Simulation summary

| Formula | Symmetry | System | Method | Remark | Result |
|---|---|---|---|---|---|
| rhombohedral Mg4CdTe5 | R3m | - | DFT-LDA | - | reciprocal of the direction-averaged inverse hole effective mass 0.334 mₑ |
| orthorhombic LaCu4In | Cmmm | - | PET-OMAD-S (machine-learned potential) | - | Voigt–Reuss–Hill shear modulus 31.52 GPa; Hill-averaged Young's modulus 84.91 GPa; Hill-averaged Poisson ratio 0.347; polycrystalline P-wave velocity 4.029 km/s; polycrystalline transverse sound velocity 1.952 km/s; ΘD (elastic) 254.0 K |
| In4P3As | P3m1 | +2.4% uniaxial strain along [0001] | DFT (PBEsol) | - | strain energy 5.000 meV per atom; tension-positive uniaxial stress 2.568 GPa |
| tetragonal ZnScSe2 | P4/mmm | - | PET-OMat-S (machine-learned potential) | without LO-TO splitting | maximum zone-center phonon frequency (no LO-TO splitting) 242 cm-1 |
| trigonal AsSeCl | P3m1 | biaxially strained by +1.5% in the (0001) plane | PET-MAD-S 1.6+D3(BJ) (machine-learned potential) | - | frequency of the lowest Γ-point optical mode (negative values denote imaginary frequencies) 88.01 cm-1 |
| orthorhombic Nb6MoRh | Cmmm | - | HSE06 hybrid DFT | - | formation enthalpy -0.23 eV/atom |
| CsCuSe | Cmcm | +2.4% uniaxial strain along [100] | PBE0+SOC | - | calculated energy gap 3.38 eV |
| orthorhombic PtSi | Pnma | biaxially strained by +1.5% in the (100) plane | DFT (PBEsol) | - | N(E) within ~0.2 eV of EF 0.243 states/eV per atom; strain energy 6.578 meV per atom; mean in-plane stress (negative in compression) 4.499 GPa |